{"compound": "pre-reaction complex for the gas-phase abstraction reaction RuOF₄ + SiCl₃ → RuOF₃ + SiCl₃F", "system": "doublet state", "method": "ωB97X-D3(BJ)", "scissile Ru–F bond distance [Å]": 1.84, "MBO(Ru–F) for the bond broken during the reaction": 0.78, "Si–F distance (bond formed in the reaction) [Å]": 2.94, "Si-F MBO (bond formed on reaction)": 0.03}
{"compound": "gas-phase insertion pathway from RuOF₄ + SiH₂ to RuO(SiH₂F)F₃", "method": "ωB97X-D3(BJ)", "remark": "a species has a lower, rearranged form", "d(Ru–F) of the broken bond in the product [Å]": 3.18, "Mayer bond order (MBO) of the cleaved Ru–F bond in the product": 0.00, "d(Ru–Si) of the new bond in the product [Å]": 2.42, "Mayer bond order between the newly bonded Ru and Si atoms in the product": 0.79, "d(Si–F) of the new bond in the product [Å]": 1.58, "Mayer bond order between the newly bonded Si and F atoms in the product": 1.15}
{"compound": "Al", "space_group": "Fm-3m", "system": "Ru-F pair (Ru on Al's site and F off-centre on a vacant Al site), 108-site supercell", "method": "DFT (r2SCAN)", "Ru–F distance in the lowest-energy configuration found [Å]": 3.37}
{"compound": "gaseous RuF2(NH2)⁺", "system": "triplet, cation of: amidodifluororuthenium", "method": "ωB97X-D3(BJ)", "distance from central Ru to ligand F [Å]": 1.782, "d(Ru–N) [Å]": 1.780, "angle F-Ru-F [deg]": 141, "smallest angle subtended at ruthenium by its fluorine and nitrogen neighbours [deg]": 109, "largest ∠F–Ru–N [deg]": 110}
{"compound": "transition state for the gas-phase ligand-exchange reaction RuF₅ + Si₂H₆ → RuHF₄ + SiH₃SiH₂F", "system": "quartet path", "method": "ωB97X-D3(BJ)", "breaking Ru–F bond length [Å]": 1.95, "order of the breaking ruthenium-fluorine bond from Mayer analysis": 0.49, "breaking Si–H bond length [Å]": 1.74, "order of the breaking silicon-hydrogen bond from Mayer analysis": 0.37, "distance between the Ru and H atoms of the bond being made [Å]": 1.70, "Mayer bond order of the forming Ru-H bond": 0.55}